Calculated properties

amorphous oxide with a metal composition of In:Ga:Zn = 5:1:6, O atom (neighbours Zn at 1.94 Å (which has 4 O), Zn at 1.94 Å (4 O), In at 2.14 Å (6 O); 3.61 Å from the defect) at an O vacancy (charge 0; the missing O was bonded to 1 In and 3 Zn; nearest metals In at 1.8 Å, Zn at 1.9 Å, Zn at 2.1 Å, Zn at 2.7 Å and Zn at 3.7 Å), 1 eV broadening, energy scale calibrated to ZnO's measured peak; LAK with a full core hole on r2SCAN geometries (remark: such values missed their lab check; a learned potential made the glass); E$_{onset}$ (O K-edge, σ = 0.25 Mb) 531.42 eV; centroid energy of the O K-edge absorption spectrum between 528 and 548 eV 538.26 eV; E$_{peak}$ (O K-edge XAS, peak 1 of 4) 533.9 eV; O K-edge XAS peak position (peak 2 of 4) 537.5 eV; O K-edge XANES peak position (peak 3 of 4) 542.9 eV; position of the 4th of 4 absorption peaks at the O K edge 545.3 eV